{"formula": "SnSiGe2", "sg": "P-4m2, tetragonal", "xc": "MS2", "remark": "doubtful: it includes the strain energy of another functional's geometry", "enthalpy of formation [eV/atom]": 0.09}
{"formula": "CuAu-type NiPt", "case": "spins ferromagnetic", "expt.": "NiPt (disordered, Fm-3m): saturation moment per atom = 0.25 μB (disordered, vibrating sample magnetometer)", "xc": "DFT-PBE", "magnetic moment [μB/atom]": 0.46}